Simulation summary

A nanosheet of HfS₂ (in the unit cell of HfSe₂) was studied in GGA-PBE, where its IP equals 6.63 eV.